Computed values

Within DFT (PBEsol), HfFeAg4 [F-43m] is found to have a N(E) within ~0.4 eV of E_F of 1.163 states/eV per atom, a spin polarisation near the Fermi level of -57.42 %, a largest normal-mode wavenumber at the simulation cell's Brillouin-zone center of 316.2 cm^-1 and a maximum spin magnetic moment on a single atom of 2.868 Bohr magnetons.

Within DFT-LDA, Pd2Pt2SiGe [P4mm, #99] ((1,1) superlattice) is found to have a N(E) within ~0.4 eV of E_F of 0.208 states/eV per atom.

Within DFT-LDA, Ir5WTa6 [Cmmm, #65] is found to have a N(E) within ~0.4 eV of E_F of 0.917 states/eV per atom.

Within r2SCAN meta-GGA, VWO4 [P21/m] (4 + 4 superlattice) (remark: doubtful: the cells may differ in a second way, such as a distortion that only some of them made, so their differences needn't come from the stated change) is found to have a N(E) within ~0.4 eV of E_F of 0.315 states/eV per atom.

Within v2-sregTM, GaInCu2Ag2Sc2 [P-4m2, #115] ((3,3) superlattice) is found to have a N(E) within ~0.4 eV of E_F of 0.368 states/eV per atom.

Zn2Sn2Ge2P2BiAs [P1] (1 + 1 superlattice) was studied in rSCAN, where its N(E) within ~0.4 eV of E_F equals 0.117 states/eV per atom.

GaScYLaC [Pmmm, #47] ((1,1) superlattice) was studied in r2SCAN meta-GGA, where its N(E) within ~0.4 eV of E_F equals 0.464 states/eV per atom.

Within TM, LaRhBN [P4/nmm] is found to have a N(E) within ~0.4 eV of E_F of 0.221 states/eV per atom.

TaTiIr2Rh2Zn2 [P-4m2] (1 + 1 superlattice) was studied in AM05 (remark: doubtful: the average over energy may be far from the value at the Fermi level itself, and can even change the other way), where its N(E) within ~0.4 eV of E_F equals 0.315 states/eV per atom.

LaScPd2In2 [P-3m1] was studied in vdW-DF2, where its N(E) within ~0.4 eV of E_F equals 0.768 states/eV per atom.

Within r2SCAN meta-GGA, NiCoW8 [P4/m, #83] ((1,1) superlattice) is found to have a N(E) within ~0.4 eV of E_F of 0.742 states/eV per atom, a spin polarisation near the Fermi level of 2.49 % and a maximum spin magnetic moment on a single atom of 1.751 Bohr magnetons.

WMoSiGe3 [Cm, #8] ((2,2) superlattice) was studied in DFT (PBEsol), where its N(E) within ~0.4 eV of E_F equals 0.221 states/eV per atom, its G_H equals 159.4 GPa, its VRH-averaged elastic modulus E equals 375.9 GPa, its Poisson's ratio (Voigt–Reuss–Hill average) equals 0.179, its aggregate compressional wave velocity V_P equals 6.370 km/s and its transverse sound velocity v_t of the polycrystalline aggregate equals 3.982 km/s.

CuLaSi [P6_3/mmc, #194] was studied in HSE06 hybrid DFT, where its N(E) within ~0.4 eV of E_F equals 0.308 states/eV per atom.

CoFeSrP2 [I-4m2, #119] was studied in SOGGA, where its N(E) within ~0.4 eV of E_F equals 0.509 states/eV per atom.

Within r2SCAN meta-GGA, Ir3Ge2 [P-3m1, #164] is found to have a N(E) within ~0.4 eV of E_F of 0.234 states/eV per atom.

Sc4Mn2Fe2Si3Ge [Pm] (2 + 2 superlattice) was studied in HSE06 hybrid DFT, where its N(E) within ~0.4 eV of E_F equals 0.325 states/eV per atom, its spin polarisation near the Fermi level equals -38.60 % and its maximum spin magnetic moment on a single atom equals 3.943 Bohr magnetons.

AgYLi2 [F-43m, #216] was studied in DFT (PBEsol), where its N(E) within ~0.4 eV of E_F equals 0.940 states/eV per atom.

Within r2SCAN-L, Pd6CuAuIn2 [C2] (1 + 1 superlattice) is found to have a N(E) within ~0.4 eV of E_F of 0.402 states/eV per atom.

Al4Y6CdMg [P4/mmm, #123] ((2,2) superlattice) was studied in DFT (PBEsol), where its N(E) within ~0.4 eV of E_F equals 0.586 states/eV per atom.

Pt2Ni2Ti [P2/m, #10] ((1,1) superlattice) was studied in DFT (PBEsol), where its N(E) within ~0.4 eV of E_F equals 1.323 states/eV per atom, its spin polarisation near the Fermi level equals -14.53 % and its maximum spin magnetic moment on a single atom equals 0.437 Bohr magnetons.

GaAlCu3NiHf2 [P3m1, #156] ((1,1) superlattice) was studied in optB86b-vdW, where its N(E) within ~0.4 eV of E_F equals 0.466 states/eV per atom.

Within LAK, RuFe3 [P6_3/mmc, #194] is found to have a N(E) within ~0.4 eV of E_F of 1.095 states/eV per atom.

Sn2Ca2AsP [P4mm, #99] was studied in DFT-LDA, where its N(E) within ~0.4 eV of E_F equals 0.238 states/eV per atom, its G_H equals 30.97 GPa, its VRH-averaged elastic modulus E equals 77.48 GPa, its elastic constant C11 equals 90.56 GPa, its elastic constant C12 equals 56.20 GPa and its elastic constant C13 equals 15.37 GPa.

Within HSE06 hybrid DFT, ZnAuPd2 [P4/mmm, #123] is found to have a N(E) within ~0.4 eV of E_F of 0.234 states/eV per atom, a G_H of 37.42 GPa, a VRH-averaged elastic modulus E of 103.6 GPa, an elastic constant C11 of 209.8 GPa, an elastic constant C12 of 86.76 GPa and an elastic constant C13 of 148.1 GPa.

Mn4TiZr [F-43m, #216] was studied in mBEEF (remark: doubtful), where its N(E) within ~0.4 eV of E_F equals 0.833 states/eV per atom, its spin polarisation near the Fermi level equals 24.60 % and its maximum spin magnetic moment on a single atom equals 1.354 Bohr magnetons.

3R-TaS2 was studied in r2SCAN+D3(BJ), where its N(E) within ~0.4 eV of E_F equals 0.610 states/eV per atom.

Within DFT (PBEsol), Al2Ni3Ta [P4/mmm, #123] is found to have a N(E) within ~0.4 eV of E_F of 0.658 states/eV per atom.

AgYMg2 [F-43m, #216] was studied in DFT (PBEsol), where its N(E) within ~0.4 eV of E_F equals 0.613 states/eV per atom.

CuPd2Fe [P4/mmm, #123] was studied in DFT-LDA, where its N(E) within ~0.4 eV of E_F equals 0.773 states/eV per atom, its spin polarisation near the Fermi level equals -36.93 % and its maximum spin magnetic moment on a single atom equals 2.864 Bohr magnetons.

Within r2SCAN meta-GGA, Rh2LaSi2N [I4/mmm, #139] is found to have a N(E) within ~0.4 eV of E_F of 0.367 states/eV per atom.

Within OFR2, PbSnCdCa4 [R3m, #160] ((1,1) superlattice) is found to have a N(E) within ~0.4 eV of E_F of 0.237 states/eV per atom.

InPdV4 [Cmmm, #65] was studied in vdW-DF-cx, where its N(E) within ~0.4 eV of E_F equals 0.966 states/eV per atom.